Simulation summary

[r2SCAN+U] Ra5Ni5F29 in No. 1 (remark: the magnetic order is undecided): max. atomic moment = 0.87 μB, saturation magnetization = 0.02 T, energy change from FM to the most stable non-FM ordering = 0.0 meV per magnetic atom
[r2SCAN meta-GGA] NdMnNiGe2 in No. 66 (remark: 4f moments left out): max. atomic moment = 3.56 μB, saturation magnetization = 0.00 T, abs((N_↑ − N_↓)/(N_↑ + N_↓)) at E_F = 0.0 %, energy change from FM to the most stable non-FM ordering = -108 meV per magnetic atom
[r2SCAN+U+rVV10] Tl3CrCl5 in No. 140: max. atomic moment = 3.33 μB, saturation magnetization = 0.00 T, energy change from FM to the most stable non-FM ordering = -4 meV per magnetic atom
[DFT (PBE)] RbMnBr2Cl2 in No. 148: max. atomic moment = 3.46 μB, saturation magnetization = 0.23 T, energy change from FM to the most stable non-FM ordering = 57 meV per magnetic atom